DFT results

Crystal & Symmetry & System & Theory & Remark & Result \\
\hline
α-Ga2O3:Ta (R-3c) with Ta_Ga on 3.12% of Ga sites, 1.3×10²¹ cm⁻³ & - & periodic array of neutral dopants, at the undoped r2SCAN lattice, site symmetry 1, no spin-orbit coupling & TASK on r2SCAN geometries & not checked against measurements; another form is close in energy, and other methods may prefer it; dopant states pin the Fermi level, so the carrier count is an estimate & EV(doped) − EV(undoped) with the host cores aligned -0.052 eV; spectral weight retained by the valence band edge 96 %; Ta contribution to the valence band maximum 0.1 %; exchange splitting of the valence band maximum (minority minus majority spin) 0.004 eV; EC(doped) − EC(undoped) with the host cores aligned 0.040 eV; spectral weight retained by the conduction band edge 97 % \\
h-BN & P63/mmc & Al on B's site, net spin 0 μB at charge 0 and 1 μB at charge -1 & DD-r2SCAN & one charge is never the lowest (negative U) & (−1/0) charge transition level above the VBM 5.86 eV; (−1/0) charge transition level below the CBM 0.88 eV \\